DFT results

MnGaSe2Br [P2/m] / DFT-LDA (remark: not the ground state) / energy of formation: -0.29 eV/atom
Ti2HfMoC4 [C2/m], -2.4% uniaxial strain along [010] / DFT (PBEsol) / density of states within about 0.2 eV of the Fermi level: 0.332 states/eV per atom / energy relative to the unstrained cell: 9.372 meV/atom / uniaxial stress, positive in tension: -11.80 GPa
HfTi2W3N6 [P3m1], biaxially strained by -1% in the (0001) plane / DFT (PBE) / density of states within about 0.4 eV of the Fermi level: 0.365 states/eV per atom
GaBPAs [P3m1], biaxially strained by -0.8% in the (0001) plane / r2SCAN meta-GGA / strain normal to the (0001) plane: 0.226 %
Ba2PbSn3O9 [P4/mmm], at 5 GPa / PET-MAD-S 1.6 (machine-learned potential) / volume: 13.5 Å³/atom
Co3NiSi8 [I4/mmm], uniaxially strained by -0.75% along [110] / GFN1-xTB (tight binding) / volume: 13.9 Å³/atom
LaAg2 [P6/mmm] / DFT (PBE) / volume: 25.0 Å³/atom
Ti2CN [P4/mmm] / revPBE / density of states within about 0.2 eV of the Fermi level: 0.326 states/eV per atom / mean Fermi velocity: 5.857 10⁵ m/s